Simulation summary

According to PBEsol at r2SCAN's lattice, a complex of a N-for-O substitution and a Ge-for-La substitution in A-type La2O3 (q = 0, 4-fold coordinated O site, C1 symmetry (nearly Cs)) has a nitrogen–germanium bond distance in the defect center of 1.802 Å.